| Formula | Symmetry | Method | Remark | Result |
|---|---|---|---|---|
| Cs3BAsP | Cc | DFT (r2SCAN) | - | bulk modulus K 15 GPa |
| In3PTe3 | Cc | DFT (r2SCAN) | - | bulk modulus K 35 GPa |
| orthorhombic As3Rb2(011) surface | Fmmm, #69 | DFT (r2SCAN) | - | surface energy γ 0.2 J/m2 |
| rhombohedral DyO6RhSr3 | R-3c, #167 | hybrid DFT (HSE06) | 4f levels left out | computed minimum direct band gap 4.17 eV |